Simulation summary

Task: estimate the r²SCAN + T-matrix and Boltzmann transport result for an indium substitutional on germanium (In_Ge) in zinc-blende GeSi (modeled as ordered, q = -1 defects at 1E20/cm³, 300 K, single-mode relaxation-time approximation, no phonon scattering by electrons or holes) (remark: this method missed its lab check on dopants that give free carriers; the real, disordered material conducts heat much less well).
Answer: phonon frequency (below which 50% of the heat is carried) 1.6 THz and phonon mean free path (below which 50% of the heat is carried) 840 nm

Q: What does r²SCAN ΔSCF on r²SCAN+rVV10 geometries give for an N atom (in C8H22MoN4; bonded to 2 C and Mo, and to W of the surface; N-C 1.44 to 1.46 Å, N-Mo 2.29 Å, N-surface W 2.14 Å; one of 2 alike) of reacted Mo(NMe2)4 (split into C8H22MoN4 (on W) and 2 × H (on W)) on clean (110) surface of tungsten (adsorbate coverage of 0.88 per nm²) (remark: not checked against measurements; other products may be lower)?
A: The core-level N 1s binding-energy shift (relative to N bonded to 2 C and Mo in gaseous Mo(NMe2)4, after adding the adsorbate-free surface's work function) is -0.22 eV, the initial-state part of the N 1s shift (relative to N bonded to 2 C and Mo in gaseous Mo(NMe2)4, after adding the adsorbate-free surface's work function) is 2.30 eV and the final-state (screening) part of the N 1s shift (relative to N bonded to 2 C and Mo in gaseous Mo(NMe2)4, after adding the adsorbate-free surface's work function) is -2.52 eV.